Simulation summary

We ran r2SCAN on a V_O–F complex near the Ge(001)/GeO2 interface (0.4 Å into the amorphous GeO2 from interface 1) (remark: one site in one model; the same calculation in HSE06 missed its lab check) and found that its transition level above valence band of Ge (+1/-1) is 0.26 eV.